{"compound": "Ta₂C", "space_group": "#164", "system": "Hᵢ center, most stable position, H coordination: 4 Ta", "method": "DFT-r2SCAN", "smallest ħω of the three localized H modes in a rigid host lattice [meV]": 158, "intermediate ħω of the three localized H modes in a rigid host lattice [meV]": 158, "ħω_max of the three H modes (fixed host) [meV]": 206}
{"compound": "Pt", "space_group": "Fm-3m", "system": "interstitial H, most stable site, H next to 4 Pt", "method": "DFT-r2SCAN", "remark": "run without spin, though r2SCAN would give the crystal moments", "smallest ħω of the three localized H modes in a rigid host lattice [meV]": 122, "intermediate ħω of the three localized H modes in a rigid host lattice [meV]": 122, "ħω_max of the three H modes (fixed host) [meV]": 122}
{"compound": "ZrB2", "space_group": "P6/mmm", "system": "H trapped at a vacancy of Zr, H next to 1 B", "method": "DFT-r2SCAN", "smallest ħω of the three localized H modes in a rigid host lattice [meV]": 126, "intermediate ħω of the three localized H modes in a rigid host lattice [meV]": 136, "ħω_max of the three H modes (fixed host) [meV]": 197}
{"compound": "Hf", "space_group": "#194", "system": "interstitial hydrogen diffusion, at the highest-energy saddle point for 3D diffusion, H coordinated by 3 Hf", "method": "DFT-r2SCAN", "lower local-mode energy ħω_⊥ of hydrogen transverse to the path (frozen host) [meV]": 194, "higher vibrational energy ħω of H perpendicular to the migration path (host atoms fixed) [meV]": 199}
{"compound": "Ni2Al3", "space_group": "P-3m1", "system": "H migration by the interstitial mechanism, at the highest saddle for diffusion within the (001) plane, H next to 3 Ni and 2 Al", "method": "DFT-r2SCAN", "lower local-mode energy ħω_⊥ of hydrogen transverse to the path (frozen host) [meV]": 129, "higher vibrational energy ħω of H perpendicular to the migration path (host atoms fixed) [meV]": 225}
{"compound": "Al", "space_group": "#225", "system": "Hᵢ center, most stable position, H coordination: 4 Al", "method": "DFT-r2SCAN", "smallest ħω of the three localized H modes in a rigid host lattice [meV]": 118, "intermediate ħω of the three localized H modes in a rigid host lattice [meV]": 118, "ħω_max of the three H modes (fixed host) [meV]": 118}
{"compound": "TiSi", "space_group": "#62", "system": "interstitial hydrogen diffusion, highest TS for [010] diffusion, H coordination: 1 Si + 2 Ti", "method": "DFT-r2SCAN", "lower local-mode energy ħω_⊥ of hydrogen transverse to the path (frozen host) [meV]": 120, "higher vibrational energy ħω of H perpendicular to the migration path (host atoms fixed) [meV]": 269}